Computed values

Task: estimate the GLLB-SC result for an ultrathin sheet of ordered In0.5Ga0.5Se.
Answer: electron effective mass 0.20 mₑ

Task: estimate the PBE+D3(BJ) result for MoSSe (space group P-6m2, #187) (under biaxial strain of -2% in the (0001) plane).
Answer: a-axis length 3.146 Å, c lattice constant 12.49 Å, density ρ 6.419 g/cc, average distance from each atom to its closest neighbor 2.452 Å, shortest Mo–neighbor distance in the first coordination shell 2.399 Å and distance from Mo to its farthest first-shell neighbor 2.505 Å

Q: What does SevenNet-l3i5 (machine-learned potential) give for Sn5Ge4C (space group R3m, #160)?
A: The heat of formation is 0.29 eV per atom.

Q: What does DFT (PBEsol) give for In4GaAlAs6 (space group P3m1, #156) (under biaxial strain of +1.6% in the (0001) plane) (remark: doubtful: the gap is so narrow that the bands may be crossed or inverted)?
A: The computed direct band gap is 0.064 eV.

Q: What does AM05 give for cubic sodium metatantalate (space group Pm-3m, #221)?
A: The computed direct band gap is 2.973 eV.
As measured, NaTaO3 (orthorhombic perovskite, Pnma) has a band gap of 4.0 eV.

Task: estimate the DFT (PBE) result for ordered SrHf0.5Ti0.5O3 (space group P4/mmm, #123) (remark: doubtful).
Answer: hole conductivity effective mass (directional harmonic mean) 1.283 mₑ

Task: estimate the PET-OMat-S (machine-learned potential) result for Al2NP (space group P3m1) (-2.4% biaxial strain in the (0001) plane).
Answer: lowest ω_opt(Γ) (< 0 if imaginary) 174.2 cm⁻¹

Q: What does DFT (PBE) give for Mg3Zn4O7 (space group R3m) (R3m order with 14% unlike pairs)?
A: The ΔE relative to the R3m ordered structure (29% unlike pairs) is 3.373 meV/atom.